Calculated properties

We ran DFT-PBE on o-hafnium(IV) oxide [Pca2_1] ([100] axis strained by +2%, remaining dimensions unchanged) and found that its hole mass (harmonic mean over directions) is 2.041 m_e and its uniaxial stress, positive in tension is 5.548 GPa.

We ran DFT-PBEsol on MgZnGe2O6 [R3] ([11-20] axis strained by +2.4%, remaining dimensions unchanged) and found that its hole mass (harmonic mean over directions) is 2.261 m_e, its energy relative to the unstrained cell is 5.637 meV/atom and its uniaxial stress, positive in tension is 8.009 GPa.

When ZnGaAlSe4 [I-4] is calculated with DFT-PBEsol, the hole mass (harmonic mean over directions) is 0.335 m_e, the shear modulus (Hill average) is 25.80 GPa, the Young's modulus (Hill average) is 64.34 GPa, the elastic constant C11 is 61.68 GPa and the elastic constant C12 is 29.33 GPa.

We ran rVV10 on WMo3SeTe7 [P3m1] ((0001)-plane biaxial strain: -1.5%) and found that its hole mass (harmonic mean over directions) is 1.687 m_e, its energy relative to the unstrained cell is 5.394 meV/atom and its mean in-plane stress, positive in tension is -2.272 GPa.